Task: estimate the SevenNet-0 (machine-learned potential) result for trigonal Ga$_{5}$Al$_{3}$N$_{3}$SbAs$_{4}$ (P3m1) (remark: doubtful: the cell and its end members may not have kept one structure).
Answer: ΔE$_{mix}$ vs. P3m1 Ga$_{5}$Al$_{3}$N$_{3}$As$_{5}$ and P3m1 Ga$_{5}$Al$_{3}$N$_{3}$Sb$_{5}$ 8.596 meV/atom